InGa3Se3S (space group Pm), 2D slab, 2 layers
functional: rev-vdW-DF2
remark: doubtful
electron affinity χ: 4.59 eV

(11-20)-oriented delafossite PdCoO2 surface, 7.0 Å film
functional: PBEsol
γ_surf: 1.70 J/m^2

YPSe4, 2D slab
functional: PBEsol
electron affinity χ: 4.55 eV

RbNdO2 (space group R-3m)
functional: PBEsol+SOC
N(E) within ~0.2 eV of EF: 1.174 states/eV per atom
maximum local spin moment: 2.801 Bohr magnetons
maximum absolute local orbital moment: 1.630 Bohr magnetons

(10-10)-oriented Zr2N surface (space group P-3m1), 14.1 Å film
functional: LDA
remark: doubtful: it includes the strain energy of another functional's geometry
γ_surf: 2.66 J/m^2

Y4BiAs2Se (space group P2/m), neutral yttrium-on-bismuth antisite, 32-atom cell
functional: PBEsol
N(E) within ~0.4 eV of EF: 0.501 states/eV per atom

KPtO6I (space group P312), sulfur at the oxygen position, 1 in 18
functional: r²SCANh
calculated largest gap near EF: 2.796 eV
calculated ε(lowest unoccupied) − ε(highest occupied): 2.796 eV

(101)-oriented Y5Au4Al surface (space group P4/mmm), 3.5 Å film
functional: PBEsol
γ_surf: 1.42 J/m^2

PdTl2 (space group I4/mcm), lithium at the palladium position, 1 in 8
functional: BEEF-vdW
remark: doubtful: it includes the strain energy of another functional's geometry
substitution energy: -0.13 eV

AgCu2Al (space group Pmmn)
functional: PBEsol+D3(BJ)
remark: doubtful: it includes the strain energy of another functional's geometry
formation energy from the elements: -0.10 eV atom⁻¹

Cu2MnGeSe4 (space group I-42m), neutral Li interstitial, 32-atom cell
functional: PBEsol
N(E) within ~0.4 eV of EF: 0.226 states/eV per atom
spin polarization P close to the Fermi level: -7.21 %
total magnetization of the cell: 18.35 Bohr magnetons
maximum local spin moment: 3.973 Bohr magnetons

Mg2SnSiAs4 (space group I-4), (100) surface, 12.0 Å film
functional: HSE06
calculated band gap Eg: 1.46 eV

Mo4As5P (space group Cm)
functional: PET-MAD-S 1.6 (machine-learned potential)
transverse elastic wave velocity in the polycrystal: 3.400 km s⁻¹
elastic-constant Debye temperature TD: 431.8 K

(010)-oriented In2Sn5 surface (space group Immm), 11.2 Å film
functional: r2SCAN
γ_surf: 0.33 J/m^2

LaRu2Si2N (space group I4/mmm)
functional: PET-OMat-S (machine-learned potential)
formation energy from the elements: -0.94 eV atom⁻¹

Ni2GeS4 (space group Fd-3m)
functional: HSE06
calculated band gap Eg: 0.00 eV

B2 RuAl (space group Pm-3m), Nb substituting for Al, 1 in 16
functional: r²SCAN+SOC
substitution energy: -0.23 eV

PdSiS3 (space group C2/m)
functional: rev-vdW-DF2
median energy of optical excitations: 4.395 eV

ZrTi3Te8, sheet
functional: HSE06
ionization potential (IP): 4.86 eV

trichromium silicide (space group Pm-3n), manganese at the silicon position, 1 in 8
functional: r²SCAN+rVV10
N(E) within ~0.4 eV of EF: 0.669 states/eV per atom
spin polarization P close to the Fermi level: 1.77 %
total magnetization of the cell: 2.769 Bohr magnetons
maximum local spin moment: 2.692 Bohr magnetons

ordered InP0.25Sb0.75 (space group R3m)
functional: TM
N(E) within ~0.4 eV of EF: 0.067 states/eV per atom

Y3SeS2 (space group P-3m1), neutral native sulfur interstitial, 24-atom cell
functional: HSE12
N(E) within ~0.4 eV of EF: 0.343 states/eV per atom

Ti2Ir2Co2ZnAl (space group P-4m2)
functional: PBEsol+DMFT
maximum dynamically screened moment of a d shell in the paramagnetic state: 0.449 Bohr magnetons
maximum short-time (τ = 0) d-shell moment: 1.567 Bohr magnetons

Hg2TeBr3 (space group P21/c), neutral tellurium-on-mercury antisite (4-fold site), 24-atom cell, from the pure elements
functional: r²SCAN+D3(BJ)
defect formation energy: 1.42 eV